With r²SCAN+SOC, we obtain for NaBaAgSnSe4(100) [I-4] (t_film = 11.1 Å) a specific surface energy of 0.28 J m-2.

With PBEsol, we obtain for Sc6As5Se [C2/m] a density of states N(E) averaged over approximately EF ± 0.4 eV of 0.207 states/eV per atom, a Voigt–Reuss–Hill shear modulus of 60.80 GPa, a VRH Young's modulus of 149.7 GPa, a VRH Poisson's ratio of 0.231, a longitudinal wave velocity of the polycrystalline aggregate of 5.859 km/s and an aggregate shear-wave velocity VS of 3.466 km/s.

With mBEEF, we obtain for CaCu2SiS4 [I-42m] a computed largest energy gap near the Fermi level of 2.341 eV and a computed energy separation between the highest filled and lowest empty states of 2.341 eV.

With HSEsol, we obtain for NaPSe3(010) [C2/m] (t_film = 7.7 Å) an ionization energy of 5.11 eV.

With r²SCAN+D3(BJ), we obtain for Te2SeO7 [Pmn21] a cell volume per atom of 15.2 Å^3/atom.

Calculations on Mn on the Al site (6-fold site) in δ-Al3Ni2 [P-3m1] (sublattice concentration 1/18) with PET-OMat-S (machine-learned potential) yield a substitution energy of 1.42 eV.

With PBEsol, we obtain for a neutral vacant Hf site in HfSbTe [C2/m] (periodic cell with 30 atoms) a density of states N(E) averaged over approximately EF ± 0.4 eV of 0.340 states/eV per atom.

Calculations on a neutral vacant Ba site (site 2 of 2) in Ba3Ti2PbO9 [Amm2] (relative to the pure elements, supercell of 30 atoms) with r²SCAN yield a ΔEf of 10.17 eV.

Calculations on an isolated sheet of Hf2ZrSnS8 [C2/m] (1 layer thick) with rVV10 yield a computed Eg^dir of 1.286 eV.

With HSE06, we obtain for TiNi5Si [P4/mmm] a density of states N(E) averaged over approximately EF ± 0.4 eV of 0.243 states/eV per atom.

Calculations on Ba2Pb6Se5S3 [I4/mmm] with PBEsol yield a ΔHf of -0.90 eV atom⁻¹.

With r²SCAN, we obtain for Sn on the P site in CsMg4PAs2 [P4/mmm] (sublattice concentration 1/4) a total magnetic moment per cell of 1 Bohr magnetons and a maximum spin magnetic moment on a single atom of 0.191 Bohr magnetons.

Calculations on Hf on the Mo site in MoP [P3m1] (sublattice concentration 1/18) with rev-vdW-DF2 yield a density of states N(E) averaged over approximately EF ± 0.4 eV of 0.428 states/eV per atom.

With r²SCAN, we obtain for K on the Sr site in SrMgH4 [Cmc21] (x_K = 12.5%) a lattice parameter a of 3.978 Å, a b-axis lattice constant of 13.44 Å, a lattice parameter c of 5.566 Å, an average of the 10 shortest interatomic distances from the doping site of 2.763 Å and a change in average atomic volume of 0.036 %.

With LDA, we obtain for Co2Pt(100) [Pnma] (t_film = 10.3 Å) a computed band gap of 0.00 eV.

Calculations on Mg on the Ca site (next to 12 Au and 2 Ca) in Ca2Au3Bi [P6/mmm] (sublattice concentration 1/12) with r²SCAN yield a substitution energy of 1.80 eV.

With PET-OMat-S (machine-learned potential), we obtain for Co3CuAl2 [P3m1] a ΔHf of -0.07 eV atom⁻¹.

With PET-OMat-S (machine-learned potential), we obtain for AuSn2Bi(11-20) [R-3m] (t_film = 4.2 Å) a specific surface energy of 0.34 J m-2.

Calculations on a neutral La vacancy in LaNi3Cu2 [P6/mmm] (36-atom cell, from the pure elements) with r²SCAN+SOC (remark: doubtful: it includes the strain energy of another functional's geometry) yield a ΔEf of 3.86 eV.

With PBEsol+DMFT, we obtain for the (110) surface of Mg4MnPd5 [P4/mmm] (4.3 Å film) (remark: not the ground state) a largest screened d-shell local moment in the paramagnetic phase of 3.983 Bohr magnetons and a highest instantaneous on-site magnetic moment of the d electrons of 4.033 Bohr magnetons.

Calculations on MgZr2Sn [I4/mmm] with PBEsol yield a bulk modulus K of 95 GPa.

With PBEsol, we obtain for Si substituting for In in D019 Ti3In [P63/mmc] (1 in 6) a density of states N(E) averaged over approximately EF ± 0.4 eV of 1.154 states/eV per atom.

Calculations on Ti substituting for Mg in Mg2VO4 [Fd-3m] (1 in 8) with HSE06 yield a density of states N(E) averaged over approximately EF ± 0.4 eV of 0.000 states/eV per atom, a total magnetic moment per cell of 6 Bohr magnetons and a maximum spin magnetic moment on a single atom of 1.573 Bohr magnetons.

Calculations on Ni2Au3CuSn6(11-20) [P-31m] (t_film = 10.7 Å) with PBEsol (remark: doubtful) yield a density of states N(E) averaged over approximately EF ± 0.2 eV of 0.522 states/eV per atom.